TASK predicts that a sheet of Sc2Se3 [R-3m] (2 layers) has a theoretical minimum vertical band gap of 2.785 eV. In the lab, bulk Sc2Se3 (Fddd) shows a band gap of 2.13 eV. EV93 predicts that the (010) surface of Hf5Zn [Cmmm] (12.9 Å film) has an electron work function of 3.45 eV. DFT (PBEsol) gives boron replacing beryllium in BeCdSe2 [I-42d] (1 in 8) a substitutional energy of 3.29 eV. r2SCAN meta-GGA gives Ni substituting for Rh in Rh [Fm-3m] (1 in 27) an electronic density of states near the Fermi level (within about 0.4 eV) of 1.405 states/eV per atom. SG4 gives Hf4MoIr3 [Fmmm] an electronic density of states near the Fermi level (within about 0.4 eV) of 0.439 states/eV per atom. HSE06 hybrid DFT gives a FeSbSe(010) slab [P2_1/c] (12.1 Å film) an ionization potential (IP) of 4.83 eV. rev-vdW-DF2 predicts that Zr3TiTe8 [R-3m] has an E_form of -0.82 eV atom⁻¹. r2SCAN meta-GGA gives an YVGe(001) slab [P4/nmm] (7.6 Å film) a spin polarisation in the vicinity of the Fermi level of 10.18 %.